Formula & Space group & Case & Method & Remark & Lattice thermal conductivity at 200 K [W/(m K)] & Lattice thermal conductivity at 400 K [W/(m K)] & Lattice thermal conductivity at 600 K [W/(m K)] \\
\hline
zinc-blende BAs & - & S$_{\mathrm{As}}$, charge +1, defect conc. 1E20 cm-3, w/o free-carrier scattering & HSE06 (partly with r2SCAN force constants) + T-matrix and Boltzmann transport & the same calculation in r2SCAN missed its lab check on dopants that give free carriers & 367 & 223 & 172 \\
zinc-blende Ge$_{0.5}$Si$_{0.5}$ & F$\bar{4}$3m, no. 216 & Mg$_{\mathrm{Si}}$, ordered structure, -2 charge state, defect concentration 1×10²⁰ cm⁻³, electron-phonon scattering neglected & PBEsol (partly with r2SCAN force constants) + T-matrix and Boltzmann transport & the same calculation in r2SCAN missed its lab check on dopants that give free carriers; the change in the bonds probably reaches beyond the atoms calculated; the real, disordered material conducts heat much less well & 59.0 & 33.7 & 24.7 \\
zinc-blende GaP & - & vacancy on the Ga sublattice, charge -3, defect conc. 1E20 cm-3, w/o free-carrier scattering & HSE06 (partly with r2SCAN force constants) + T-matrix and Boltzmann transport & the same calculation in r2SCAN missed its lab check on dopants that give free carriers; the defect's scattering is probably a little low; the change in the bonds probably reaches beyond the atoms calculated; from a small supercell, whose images affect the defect strongly; a lower structure may have been missed; this charge state may not be the stable one & 44.8 & 26.8 & 20.2 \\
cubic GaSb & - & Si$_{\mathrm{Sb}}$, charge -1, defect conc. 1E20 cm-3, w/o free-carrier scattering & PBEsol (partly with r2SCAN force constants) + T-matrix and Boltzmann transport & the same calculation in r2SCAN missed its lab check on dopants that give free carriers; the defect's scattering is probably a little low; the host's gap nearly or wholly closes in this functional & 32.4 & 16.5 & 10.4 \\